DFT results

- Si dangling bond with mixed back-bonding (two O, one Si) near SiO2-covered Si(110), 1.4 Å into the amorphous SiO2 from interface 1, total charge 0, reaction: Si• + H2O → Si-OH + H: RPBE (remark: one path at one site in one model; the released atom ends up bonded, not free; an end point may not be fully relaxed; the path dips below its start; not checked against measurements) energy of the final state relative to the initial state -0.47 eV
- regular As-As bond near the Al2O3/As-terminated In0.5Ga0.5As(001) interface, 1.2 Å into the In0.5Ga0.5As from interface 1, the upper As-terminated (001) face of In0.5Ga0.5As against Al2O3, total charge 0, reaction: among the atoms of As-As + H2, a step that breaks As-As and H-H and forms As-H and As-H: HISS (remark: one path at one site in one model; not checked against measurements) energy of the final state relative to the initial state 0.32 eV
- intact Zn–O bond near the amorphous HfO2/amorphous InGaZn4O7 interface, 0.2 Å into the amorphous HfO2 from interface 1, total charge 0, reaction: among the atoms of Zn-O + H2O, a step that breaks O-Hf and O-H and forms Ga-O, Zn-O, Zn-O, O-Hf and O-H: r2SCAN+rVV10 (remark: one path at one site in one model; the products have a lower arrangement; not checked against measurements) energy of the final state relative to the initial state 0.52 eV
- O-vacancy defect near the interface of an amorphous SiO2 film on amorphous InGaZnO4, 0.8 Å into the amorphous InGaZnO4 from interface 1, total charge +2, reaction: among the atoms of H in the O vacancy + H on a nearby anion, a step that breaks In-O, Zn-O, Zn-O, O-H and Si-H and forms Ga-O, In-O, Zn-O, O-H and Si-H: HSE06 (remark: one path at one site in one model; an end point may not be fully relaxed; may include a change elsewhere in the stack; the path dips below its start; the reactants have a lower arrangement; not checked against measurements) energy of the final state relative to the initial state -0.63 eV